Computed values

At the ωB97X-D3(BJ) level, gaseous ScMe3⁺ (doublet, cation of: trimethylscandium) shows a Hirshfeld charge q(Sc) of 0.93 e, a lowest Hirshfeld charge on a single methyl ligand of -0.12 e, a maximum Hirshfeld charge on a single methyl ligand of 0.31 e, a Hirshfeld spin population on the Sc atom of 0.16, a lowest net spin Nα − Nβ on one Me ligand (Hirshfeld partitioning) of 0.00 and a highest Hirshfeld spin population among the methyl ligands of 0.83.
According to ωB97X-D3(BJ), gaseous ScMe3 (name: trimethylscandium) has a Hirshfeld charge q(Sc) of 0.80 e and a q_Hirshfeld per Me ligand of -0.27 e.
According to ωB97X-D3(BJ), gaseous ScCl3(NH3) (name: amminetrichloroscandium) has a Hirshfeld charge q(Sc) of 0.51 e, a partial charge per Cl atom (Hirshfeld) of -0.27 e and a Hirshfeld charge on the NH3 ligand of 0.31 e.
At the ωB97X-D3(BJ) level, gaseous ScH2⁻ (singlet, anion of: scandium dihydride) shows a Hirshfeld charge q(Sc) of -0.41 e and a partial charge per H atom (Hirshfeld) of -0.30 e.
According to ωB97X-D3(BJ), gaseous Sc(OH)⁺ (doublet, cation of: hydroxoscandium) has a Hirshfeld charge q(Sc) of 1.19 e, a hydroxo ligand Hirshfeld charge q(OH) of -0.19 e, a Hirshfeld spin population on the Sc atom of 1.00 and a spin population (Hirshfeld) of the hydroxido ligand of 0.00.
According to ωB97X-D3(BJ), gaseous ScI2⁺ (singlet, cation of: scandium diiodide) has a Hirshfeld charge q(Sc) of 0.90 e and a partial charge per I atom (Hirshfeld) of 0.05 e.
According to ωB97X-D3(BJ), gaseous ScF2 (name: scandium difluoride) has a Hirshfeld charge q(Sc) of 0.67 e, a partial charge per F atom (Hirshfeld) of -0.34 e, a Hirshfeld spin population on the Sc atom of 0.98 and an integrated spin density on each F atom (Hirshfeld partitioning) of 0.01.
According to ωB97X-D3(BJ), gaseous Sc(NH2) (name: amidoscandium) has a Hirshfeld charge q(Sc) of 0.22 e and a sum of Hirshfeld atomic charges in the amido ligand of -0.22 e.
According to ωB97X-D3(BJ), gaseous ScCl3(C2H4)⁻ (doublet, anion of: trichloro(ethylene)scandium) has a Hirshfeld charge q(Sc) of 0.33 e, a lowest Hirshfeld partial charge on any Cl atom of -0.39 e, a most positive Hirshfeld charge on a single Cl atom of -0.37 e, a Hirshfeld charge on the C2H4 ligand of -0.21 e, a Hirshfeld spin population on the Sc atom of 0.36 and a lowest Hirshfeld spin population on a single Cl atom of 0.01.
At the ωB97X-D3(BJ) level, gaseous Sc(SiH3)Cl2⁻ (doublet, anion of: dichloro(silyl)scandium) shows a Hirshfeld charge q(Sc) of 0.19 e, a silyl Hirshfeld charge of -0.41 e, a partial charge per Cl atom (Hirshfeld) of -0.39 e, a Hirshfeld spin population on the Sc atom of 0.94, a Hirshfeld spin population on the SiH₃ ligand of 0.03 and an integrated spin density on each Cl atom (Hirshfeld partitioning) of 0.02.
According to ωB97X-D3(BJ), gaseous ScH(OMe)2⁺ (doublet, cation of: hydridodimethoxoscandium) has a Hirshfeld charge q(Sc) of 1.07 e, a Hirshfeld atomic charge of the terminal H on the Sc centre of 0.17 e, a q_Hirshfeld per OCH₃ ligand of -0.12 e, a Hirshfeld spin population on the Sc atom of 0.18, a Hirshfeld spin density on the terminal H of the central Sc atom of 0.82 and an integrated Hirshfeld spin density on each methoxo ligand of 0.
At the ωB97X-D3(BJ) level, gaseous ScCl2(OiPr) (name: dichloro(isopropoxo)scandium) shows a Hirshfeld charge q(Sc) of 0.72 e, a partial charge per Cl atom (Hirshfeld) of -0.28 e and a net Hirshfeld charge on the OiPr ligand of -0.16 e.